Simulation summary

[r2SCAN+rVV10] t-HfO2 (001) slab in vacuum (P42/nmc, 6 cation layers), (a, b, c) = (3.6, 3.6, 5.2) Å for indexing, 2:1 Cl-for-O exchange on both faces, 1 O replaced per face per 25 Å² cell (remark: not checked against measurements; the film left that phase as it relaxed, and what it became depends on the search): average bond length d_avg of O coordinated to 4 metal atoms at the surface with lower E_vac = 2.16 Å, average Bader charge of O bonded to 4 cations at the surface with the lower vacuum level = -1.34 e
[r2SCAN+rVV10] a free-standing (001) film of 6 cation layers cut from polar orthorhombic (Pca21) Hf0.5Zr0.5O2, polar axis c, Hf and Zr in alternate planes, with 1 × (O replaced by NH) on each face per 26 Å² cell, faces named by its polarization as cut (remark: not checked against measurements; the film left that phase as it relaxed, and what it became depends on the search): mean M–(μ_4-O) bond distance on the face with negative bound charge = 2.23 Å, Bader charge averaged over O atoms bound to 4 cations on the face with negative polarization charge = -1.37 e